Simulation summary

[r2SCAN+rVV10+SOC] SrLa2P (11-20) (No. 160), film thickness 8.1 Å (remark: doubtful: it includes the strain energy of another functional's geometry): surface formation energy = 0.82 J/m2
[PBEsol] HfRuSi (Pnma), (010) surface, 4.0 Å film: surface formation energy = 2.63 J/m2
[PBEsol] Ni6Cu5Al (Immm), (001) surface, 10.7 Å film: surface formation energy = 2.27 J/m2
[PBEsol] InAu3Sn (Pmmn), (100) surface, 7.4 Å film: surface formation energy = 0.73 J/m2
[r2SCAN] YHOS (P21/m), (010) surface, 9.7 Å film: surface formation energy = 0.81 J/m2
[r2SCAN+D3(BJ)] TaWN2 (010) (No. 36), film thickness 8.7 Å: surface formation energy = 2.88 J/m2
[r2SCAN] Zr2VFe3 (10-10) (No. 194), film thickness 8.7 Å (remark: doubtful): surface formation energy = 2.24 J/m2
[PET-OMat-S (machine-learned potential)] YInBi2 (P4/mmm), (110) surface, 5.9 Å film: surface formation energy = 0.40 J/m2
[PBEsol] SrAg4Ge2 (100) (No. 65), film thickness 8.8 Å: surface formation energy = 1.03 J/m2
[PET-MAD-S 1.6 (machine-learned potential)] PdAu8 (110) (No. 139), film thickness 18.2 Å: surface formation energy = 1.08 J/m2
[PET-OMat-S (machine-learned potential)] In4HgSe3 (110) (No. 31), film thickness 12.0 Å: surface formation energy = 0.22 J/m2
[PET-OMat-S (machine-learned potential)] WAs2 (010) (No. 36), film thickness 11.7 Å: surface formation energy = 0.87 J/m2
[LDA] NbPd (P4/mmm), (101) surface, 13.8 Å film (remark: doubtful: it includes the strain energy of another functional's geometry): surface formation energy = 2.38 J/m2
[r2SCAN] Ti2VFe (110) (No. 123), film thickness 8.3 Å: surface formation energy = 2.30 J/m2
[r2SCAN+D3(BJ)-ATM] Ca3Ga4Si2 (110) (No. 12), film thickness 7.8 Å: surface formation energy = 1.26 J/m2
[vdW-DF3-opt1] V3Ru (001) (No. 63), film thickness 4.2 Å (remark: doubtful: it includes the strain energy of another functional's geometry): surface formation energy = 3.05 J/m2
[r2SCAN+SOC] Y4SiSe3 (100) (No. 139), film thickness 14.3 Å (remark: doubtful: it includes the strain energy of another functional's geometry): surface formation energy = 0.67 J/m2
[PBEsol] SrMgZn2F8 (010) (No. 65), film thickness 3.5 Å: surface formation energy = 0.61 J/m2
[PBEsol] CrRu3 (P-6m2), (11-20) surface, 8.0 Å film: surface formation energy = 3.36 J/m2
[r2SCAN] SrPtAl2Si (100) (No. 107), film thickness 6.3 Å: surface formation energy = 1.19 J/m2
[PET-OMat-S (machine-learned potential)] Pt2CuIn (100) (No. 139), film thickness 8.1 Å: surface formation energy = 1.39 J/m2
[PBEsol] Cs2RbMnO4 (100) (No. 44), film thickness 6.3 Å: surface formation energy = 0.29 J/m2
[SevenNet-0 (machine-learned potential)] MgZr3Pt2PdIn2 (010) (No. 38), film thickness 6.5 Å: surface formation energy = 1.31 J/m2
[MACE-MPA-0 (machine-learned potential)] LuYO4 (Cm), (010) surface, 7.3 Å film: surface formation energy = 1.23 J/m2
[r2SCAN] UHg2 (10-10) (No. 191), film thickness 4.4 Å: surface formation energy = 0.94 J/m2
[HSE06] NiWO4 (P2/c), (010) surface, 5.6 Å film (remark: not the ground state): surface formation energy = 0.83 J/m2
[BLYP+SOC] WCo4Al (10-10) (No. 164), film thickness 4.0 Å (remark: doubtful: it includes the strain energy of another functional's geometry): surface formation energy = 1.64 J/m2
[PBEsol] BaMgH4 (110) (No. 63), film thickness 7.9 Å: surface formation energy = 0.62 J/m2
[PBEsol] ScRhAs (10-10) (No. 189), film thickness 17.0 Å: surface formation energy = 1.79 J/m2
[PET-MAD-S 1.6 (machine-learned potential)] Ir2Sn3 (100) (No. 15), film thickness 9.9 Å: surface formation energy = 1.20 J/m2
[r2SCAN] Sc2CuGa2 (100) (No. 127), film thickness 6.4 Å: surface formation energy = 1.62 J/m2
[PET-OMat-S (machine-learned potential)] MoVC2 (10-10) (No. 164), film thickness 9.9 Å: surface formation energy = 2.00 J/m2